DFT results

α-cristobalite SiO2(101) with 4.9 single silanols per nm², band of the O-H stretch of OH bonded to Si (one mode per cell) at the reacting site after the step O-SiH2I* + H2O → O-SiH2(OH)* + HI (earlier: SiH2I2 binds at O-H and loses I as HI), 1.6 nm² cell by rev-vdW-DF2 (remark: such values missed their lab check in r2SCAN+rVV10; the product may have lower forms) -> ν̃_harm 3630 cm^-1
clean Ru(0001), reaction HfCp(OMe)3 → Hf(C5H5)(OMe)2* + OMe* (HfCp(OMe)3 = (cyclopentadienyl)trimethoxohafnium), 10 Pa gas pressure, 1.01 nm² cell by transition-state theory on r2SCAN+rVV10 (remark: this method missed its lab check on sticking probabilities; the product can fall back, so it assumes a further step that takes 1 s; with estimated vibrations) -> lg(r<sub>net</sub> / s⁻¹) per site, competing pathways excluded, T = 150 °C -0.9, lg(r<sub>net</sub> / s⁻¹) per site, competing pathways excluded, T = 250 °C -0.8, lg(r<sub>net</sub> / s⁻¹) per site, competing pathways excluded, T = 350 °C -0.8, lg(r<sub>net</sub> / s⁻¹) per site, competing pathways excluded, T = 450 °C -0.7
amorphous InGaZnO<sub>4</sub> (a-InGaZnO<sub>4</sub>), O atom (bonded to 4 Zn; 3.21 Å from the defect) at an O vacancy (charge 0; the missing O was bonded to 1 In, 1 Ga and 1 Zn; nearest metals Ga at 1.7 Å, Zn at 1.8 Å, In at 2.4 Å, Zn at 3.2 Å and In at 3.4 Å) by LAK on r2SCAN geometries (remark: such values missed their lab check; a learned potential made the glass) -> C_Q(¹⁷O) 1.60 MHz
monoclinic HfO<sub>2</sub> (P2<sub>1</sub>/c), selenium substitutional on oxygen, O site type: 3 × Hf at mean 2.08 Å, spin polarization 0 μB at q = +2 and 1 μB at q = +1 by DD-r2SCAN (remark: it has rearranged away from the named sites; a lower electronic state was found; one charge is never the lowest (negative U); such values missed their lab check) -> Franck–Condon energy E<sub>FC</sub> in final charge state +2, from the ground-state geometry of initial charge state +1 2.03 eV, Huang–Rhys S of the final charge state +2 after a vertical transition at the geometry of charge state +1 55, effective vibrational energy ħΩ of the charge +2 state along the +2/+1 configuration coordinate 34 meV, Franck–Condon energy E<sub>FC</sub> in final charge state +1, from the ground-state geometry of initial charge state +2 2.18 eV, Huang–Rhys S of the final charge state +1 after a vertical transition at the geometry of charge state +2 90, effective vibrational energy ħΩ of the charge +1 state along the +2/+1 configuration coordinate 22 meV
dissociation of an isolated CoF(OH) molecule into Co(OH) and F⁻ upon capture of a free electron by ωB97M-V//ωB97X-D3(BJ) (remark: not checked against measurements; spin-contaminated) -> thermodynamic threshold (T = 0 K) 1.99 eV